[r2SCAN on r2SCAN+rVV10 geometries] bond-switching model of amorphous SiO2 at normal density, one Ne atom, at one cell's lowest site, centred 2.83 Å from the nearest atom of the undisturbed glass, closest contact Ne to O 2.85 Å (remark: not checked against measurements; the glass is a bond-switching model): incorporation energy relative to the isolated gas species (negative if bound) = -0.06 eV
[rev-vdW-DF2 on r2SCAN+rVV10 geometries] H-containing amorphous SiBCN (8 at.% H, simulated as Si28B24N54C8H10), one He atom, at one cell's lowest site, centred 3.03 Å from the nearest atom of the undisturbed glass, closest contact He to H 3.03 Å (remark: not checked against measurements; the glass is a bond-switching model): incorporation energy relative to the isolated gas species (negative if bound) = -0.06 eV
[PBE0-D3(BJ) on r2SCAN+rVV10 geometries] Si3N4 glass, one He atom, at one cell's lowest site, centred 2.61 Å from the nearest atom of the undisturbed glass, closest contact He to N 2.63 Å (remark: not checked against measurements; a learned potential made the glass): incorporation energy relative to the isolated gas species (negative if bound) = 0.10 eV
[RPBE on r2SCAN geometries] HfN (hafnium nitride) in Fm-3m, interstitial Ru (Ru_i) (remark: not checked against measurements; it pushes an atom of N off its site): E_sol(Ru) vs. bulk Ru = 8.69 eV